Calculated properties

Q: What does r²SCAN+rVV10 give for BaLaCuS3 (Pnma, No. 62) (at 300 kelvin)?
A: The frequency at which the normalised accumulated lattice thermal conductivity reaches 50% is 45 cm^-1 and the frequency at which the normalised accumulated lattice thermal conductivity reaches 90% is 108 cm^-1.

Q: What does r²SCAN+rVV10 give for Zn2SnSe4 (I-42m) (at 300 K)?
A: The frequency at which the normalised accumulated lattice thermal conductivity reaches 50% is 37 cm^-1 and the frequency at which the normalised accumulated lattice thermal conductivity reaches 90% is 71 cm^-1.

Task: estimate the DFT (r2SCAN) result for BaGd2PtO5 (P4/mbm, No. 127) (at 300 kelvin).
Answer: frequency at which the normalised accumulated lattice thermal conductivity reaches 50% 62 cm^-1 and frequency at which the normalised accumulated lattice thermal conductivity reaches 90% 305 cm^-1

Task: estimate the r²SCAN+rVV10 result for Sr6Te3Se2S (C2/m, No. 12) (at 300 kelvin).
Answer: frequency at which the normalised accumulated lattice thermal conductivity reaches 50% 48 cm^-1 and frequency at which the normalised accumulated lattice thermal conductivity reaches 90% 105 cm^-1